Simulation summary

crystal  symmetry  case  theory  result
gallium arsenate (GaAsO4)  C2221, no. 20  (110) face, 15.0-Å-thick slab  r²SCAN  mean NN distance 1.713 Å; distance between the top and bottom atomic planes of the slab 12.85 Å; smallest interatomic separation 1.660 Å
Mg2CdHgSe4  I-4, no. 82  -  PBEsol  atomic volume 27.3 A^3/atom
NbSn  Cmcm, no. 63  -  PBEsol  DOS near EF (about ±0.4 eV) 0.566 states/eV per atom
AlSiO3  P-31m  -  HSE06  bulk modulus 167 GPa